Computed values

Zr2MoGe2 in P4/mbm, Ti substituting for Zr, 1 in 12 by HSE06 => substitution energy 0.62 eV
V3W2Mo3 in Immm by HISS => density of states within about 0.2 eV of the Fermi level 0.464 states/eV per atom
Nb8V2Mo in C2/m by HSE03 => density of states within about 0.4 eV of the Fermi level 1.119 states/eV per atom
ordered In0.6Ga0.4P0.4Sb0.6 in C2, substitutional Zn impurity at the Ga site, 1/6 substitution by HSE06 => theoretical widest gap near the Fermi level 0.745 eV, theoretical gap between filled and empty levels 0.000 eV
HfZr2Zn3 in P4/mmm, (110) surface, 9.3 Å film by SOGGA (remark: doubtful: it includes the strain energy of another functional's geometry) => surface energy 2.05 J/m2
Nb3CoRu2Si3 in Amm2 by r2SCAN => mean distance from Co to its 12 nearest neighbours 2.691 Å
BaSi2 in C2/m by HSE06 (remark: doubtful: it includes the strain energy of another functional's geometry) => formation energy -0.30 eV/atom; vs experiment: BaSi2 (Pnma): formation enthalpy = -36.6 kcal/mol (298 K)
Zr4TaC4 (100) surface in I4/m, slab thickness = 14.5 Å by PBEsol => surface energy 2.50 J/m2
Sc4SbTeSe2 in P2/m by LDA => volume 21.3 Å³/atom
Ga2Te2Se in Cc by r2SCAN => mean electron effective mass 0.30 m_e
Rb2ZnTe2 in Ibam, As substituting for Te, 1 in 12 by PET-OMat-S+D3(BJ) (machine-learned potential) => substitution energy 1.80 eV
Sc3Se2S in Immm, (100) surface, 3.7 Å film by HSE06 => density of states within about 0.2 eV of the Fermi level 0.433 states/eV per atom
Fe5Ga (100) surface in C2/m, slab thickness = 10.4 Å by r2SCAN => surface energy 2.45 J/m2
K2GeF6 in P-3m1 by PBEsol => shear modulus (Hill average) 12.85 GPa, Young's modulus (Hill average) 33.74 GPa, elastic constant C11 62.22 GPa, elastic constant C12 21.86 GPa, elastic constant C13 14.87 GPa, elastic constant C33 47.11 GPa
CsPO2H2 in Pnma, (100) surface, 12.7 Å film by sX-LDA => theoretical smallest direct gap 5.941 eV
HfCuGe2 in P4/nmm, Y substituting for Hf, 1 in 8 by HSE06 => substitution energy 0.04 eV